First-principles data

| formula | symmetry | functional | remark | result |
|---|---|---|---|---|
| hexagonal YMn6Si6 | P6/mmm, #191 | DFT (r2SCAN) | - | stiffness coefficient c11 307 GPa; stiffness coefficient c12 80.2 GPa; stiffness coefficient c13 59.1 GPa; stiffness coefficient c33 399 GPa; stiffness coefficient c44 111 GPa |
| cubic Fr3GaF6 | Fm-3m, #225 | DFT (r2SCAN) | - | average partial charge on francium by Bader partitioning 0.93 e; average partial charge on gallium by Bader partitioning 2.18 e; average partial charge on fluorine by Bader partitioning -0.83 e |
| triclinic C30H38S12 | P-1, #2 | hybrid DFT (HSE06) | - | calculated direct band gap 2.35 eV; calculated band gap including spin-orbit coupling 2.35 eV |
| cubic VOs | Pm-3m, #221 | DFT (r2SCAN) | metallic, and in good metals electrons carry most of the heat | ratio of bulk modulus to shear modulus 2.08; longitudinal speed of sound 5.75 km s⁻¹; transverse wave speed c_T 3.11 km s⁻¹; mean sound speed 3.47 km s⁻¹; θ_D 432 K; κ_L,min 1.2 W/mK |